{"compound": "hexagonal HfSb", "space_group": "P6₃/mmc, #194", "method": "DFT (r2SCAN)", "interband ε2 at 0.5 eV": 33, "interband ε2 at 0.75 eV": 28, "interband ε2 at 1 eV": 22, "interband ε2 at 1.25 eV": 20, "interband ε2 at 1.5 eV": 16, "interband ε2 at 2 eV": 12}
{"compound": "cubic Ir₄MgSc", "space_group": "F-43m, #216", "method": "DFT (r2SCAN)", "interband ε2 at 0.5 eV": 86, "interband ε2 at 0.75 eV": 80, "interband ε2 at 1 eV": 56, "interband ε2 at 1.25 eV": 47, "interband ε2 at 1.5 eV": 47, "interband ε2 at 2 eV": 51}